First-principles data

the a-SiO$_2$/molybdenum oxide/a-HfO$_2$ heterostructure was studied in r2SCAN (remark: a learned potential made the glass), where its energy per cation from its crystalline oxide equals -0.066 eV.